DFT results

Crystal & Space group & System & Theory & Result \\
\hline
Ge$_{3}$C & P-4m2, #115 & - & PET-OMAD-S (machine-learned potential) & minimum optical phonon frequency ω$_{min}$ at the Γ point (imaginary modes negative) 118.4 1/cm \\
Ru$_{2}$Zr$_{2}$Ca & I4/mmm, #139 & - & PET-OMat-S (machine-learned potential) & shear modulus (VRH average) 28.76 GPa; aggregate Young's modulus Y (VRH) 78.59 GPa; C$_{11}$ 120.2 GPa; C$_{12}$ 91.44 GPa; C$_{13}$ 73.13 GPa; C$_{33}$ 167.2 GPa \\
Ti$_{2}$ZrN & Cmmm, #65 & - & LDA & density of states within about 0.2 eV of the Fermi energy 0.451 states/eV per atom; average electron speed at the Fermi level 3.680 10⁵ m/s \\
pyrochlore scandium pyrosilicate & - & -1% equibiaxial strain in (111) & rigid-ion Morse (force field) & strain energy 0.499 meV atom⁻¹; average in-plane normal stress (+ tensile, − compressive) -0.738 GPa \\